DFT results

pyrite titanium dioxide by HSE06 => computed direct band gap 3.241 eV, directionally averaged hole effective mass (harmonic mean) 0.778 m_e, median energy of optical excitations 6.013 eV [measured: TiO2 (anatase, I41/amd): smallest direct gap = 3.5 eV, hole mass = 0.8 m_e]
HoSb2O4I (P4/mmm) by r²SCAN => directionally averaged hole effective mass (harmonic mean) 0.530 m_e, highest spin magnetic moment among all atomic sites 3.886 μB
La4In5Se13 (Pbam), cell parameters taken from La4In5S13 by r2SCAN+D4 => computed band gap Eg 0.00 eV
Pt3PdFe4 (P4mm) by HSE06 => computed band gap Eg 0.00 eV
AgNi8CuSn2 (P3m1) by AM05 => electronic density of states near the Fermi level (within about 0.4 eV) 1.151 states/eV per atom
TiNiGe (P-6m2) by PET-OMat-S (machine-learned potential) => shear modulus (VRH average) 78.81 GPa, modulus of elasticity (Hill average) 199.8 GPa, second-order elastic constant C11 294.8 GPa, second-order elastic constant C12 121.1 GPa, second-order elastic constant C13 77.98 GPa, second-order elastic constant C33 190.0 GPa
CuAu-type copper indium sulfide, under biaxial strain of -0.8% in the (001) plane by PBEsol => strain energy per atom 0.715 meV atom⁻¹, direction-averaged in-plane stress σip (positive for tension) -0.627 GPa
ZrNbCN (Pmma), +1% biaxial strain in the (001) plane, other dimensions held by HISS => electronic density of states near the Fermi level (within about 0.2 eV) 0.167 states/eV per atom